First-principles data

* trigonal Cr1 N2 Nb1 (space group P3m1): MACE-MPA-0 (machine-learned potential) bulk modulus B 182 GPa
* tetragonal Br1 Mg1 N3 Zr2 (space group P4/mmm), in the MgZr2N3I lattice: r2SCAN meta-GGA bulk modulus B 77 GPa